Calculated properties

## the aqueous cleavage of the Si-H bond of Si(SiH3)(SnH3)(OH)-H (a cluster model of SiGeSn) by OH⁻, 3 further explicit waters, etchant at 1 mol/L, associative path
ωB97M-V/SMD//B3LYP-D4 results
remark: this method missed its lab check
Gibbs energy barrier at 25 °C (largest rise from the reactants or any minimum reached first): 55.3 kJ/mol
log10 of the Eyring rate per bond in s⁻¹ (25 °C, 1 mol/L of etchant): 3.1
log10 of the second-order Eyring rate constant per bond in L mol⁻¹ s⁻¹ (25 °C, dilute limit): 6.2

## the gas-phase dissociative ionization e⁻ + SnMeF2 → SnMeF + F⁺ + 2 e⁻
B2GP-PLYP-D3(BJ)//ωB97X-D3(BJ) results
remark: not checked against measurements
thermochemical threshold energy at 0 K: 20.87 eV

## iPrOH adsorbed on Si(100)-(2×1), with one NH2 and one H on each dimer, and every NH2 on the same side of the row, non-dissociative adsorption, θ = 0.85 nm⁻²
r2SCAN+rVV10 results
remark: not checked against measurements
adsorption energy (negative if bound): -0.65 eV

## the reaction MoH2(EtCp)2(g) + 14 HCOOH(g) → Mo(s) + 28 CO(g) + 24 H2(g)
r2SCAN+rVV10//rev-vdW-DF2 results
remark: this method missed its lab check, putting depositions too far uphill
electronic reaction energy: 38.73 eV
reaction free energy with each gas at 1 bar (200 °C): 8.14 eV
reaction free energy with each gas at 1 bar (300 °C): 3.03 eV
reaction free energy with each gas at 1 bar (400 °C): -2.12 eV

## Cl-terminated m-HfO2(-111) (9.2 Cl nm⁻²), reaction Hf(C2H5)4* → Hf vacancy + Hf(C2H5)4(g) at a top Hf atom (originally bonded to 4 O and 3 Cl), surface area of 1.31 nm² per cell
RPBE//r2SCAN+rVV10 results
remark: not checked against measurements; includes the strain of a crowded layer; may include a rearrangement of the surface
desorption energy of the etch product: -1.27 eV

## amorphous InGaZnO_x (In/Ga/Zn molar ratio 1/4/1), O atom (bonded to 2 Ga and 1 Zn; 2.36 Å from the defect) at an O vacancy holding one H (charge -1; as H on metal; the missing O was bonded to 3 Ga; nearest metals Ga at 1.5 Å, Ga at 1.6 Å, Ga at 2.1 Å, Ga at 2.7 Å and Ga at 3.4 Å)
HSE06 on r2SCAN geometries results
remark: such values missed their lab check; a learned potential made the glass; metals trap two of the electrons, and in HSE06 such forms are almost never as stable as charge +1
quadrupole coupling C_Q of ¹⁷O: 5.13 MHz

## isolated Co adatom on a pseudomorphic Ti monolayer on Ta(110)
r2SCAN+rVV10 results
remark: not checked against measurements; functionals disagree on its spin; the added element's arrangement is assumed
hopping diffusion barrier in the easiest direction: 0.476 eV
barrier for exchange with a surface atom: 1.062 eV

## bare Cu(111) surface, reaction C2H3O2* + NH3 → AcOH + NH2* at a full inhibitor layer of acetic acid (bound by AcOH → C2H3O2* + ½ H2; 6.7 per nm²), at a gas pressure of 10 Pa, in a 1.48 nm² simulation cell
transition-state theory on r2SCAN+rVV10 results
remark: this method missed its lab check on layers' densities and losses; includes a rearrangement of the surface; other bonds change too
Arrhenius activation energy of the reaction from the adsorbed state (250 °C): 0.69 eV
log10 of the prefactor of the reaction from the adsorbed state in s⁻¹ (250 °C): 12.7
log10 of the rate constant of the reaction from the adsorbed state in s⁻¹ (250 °C): 6.0